crystal, symmetry, system, functional, remark, result
Cu2HgSiS4, I-42m, electrons, r2SCAN+SOC, "The undoped crystal's own electrons and holes change the coefficient by 10 μV/K or more up to 10¹⁸ per cm³ at 900 K, and the second set's often at heavier doping and lower temperature too. Those values hang on the gap, and on giving electrons and holes the same relaxation time. r2SCAN usually makes a gap too narrow. HSE06 gives these bands a gap of 1.56 eV", Seebeck coefficient at 300 K (doping 1e+18 per cm³) -285 μV/K; Seebeck coefficient at 300 K (doping 1e+19 per cm³) -118 μV/K; Seebeck coefficient at 300 K (doping 1e+20 per cm³) -42 μV/K
SrPdAsO₆, No. 149, -, r²SCAN, -, mean phonon frequency (Sr) 121 cm-1; mean phonon frequency (Pd) 262 cm-1; mean phonon frequency (As) 257 cm-1; mean phonon frequency (O) 450 cm-1
MgMn₂O₄, No. 141, -, r2SCAN+U and HSE06, -, highest polar longitudinal frequency 754 cm-1
honeycomb layered Na₃Co₂SbO₆, -, -, r2SCAN+U, -, isochoric specific heat at 298 K 0.595 J/(g K)
Ca₄BiSbS, No. 107, -, r2SCAN+SOC, "The undoped crystal's own electrons and holes change the coefficient by 10 μV/K or more up to 10¹⁸ per cm³ at 900 K, and the second set's often at heavier doping and lower temperature too. Those values hang on the gap, and on giving electrons and holes the same relaxation time. r2SCAN usually makes a gap too narrow. HSE06 gives these bands a gap of 1.03 eV", undoped Seebeck coefficient with scattering by density of states (600 K) 299 μV/K; undoped Seebeck coefficient with scattering by density of states (900 K) 251 μV/K
La15GdO24, C2, -, r²SCAN, -, vibrational free energy (50 K) 47 meV/atom; vibrational free energy (100 K) 45 meV/atom; vibrational free energy (200 K) 32 meV/atom; vibrational free energy (298 K) 10 meV/atom; vibrational free energy (600 K) -97 meV/atom; vibrational free energy (1000 K) -296 meV/atom
Na5Nd4Si4O16F, I-4, -, r²SCAN, -, largest shear thickness coupling k2 0.5 %; largest clamped film e31f 0.27 C/m²; largest harvesting figure 0.56 GPa
BaGd₂S₄, No. 62, -, r2SCAN+rVV10, -, rms displacement along one axis at 298 K (Ba) 0.093 Å; rms displacement along one axis at 298 K (Gd) 0.086 Å; rms displacement along one axis at 298 K (S) 0.092 Å